Simulation summary

Crystal  Case  Method  Remark  ∫(ρ↑ − ρ↓) dV over the atom's Voronoi cell [electrons]
Si  substitutional Au impurity neighboring F at an interstitial site, charge -1, spin 1/2, about Cs symmetry, nucleus: F with 1 Si at 1.63 Å, part of the defect, 2.67 Å from the atom with the most spin  DD-PBE0 on HSE06 geometries  sensitive to the k-mesh  0.013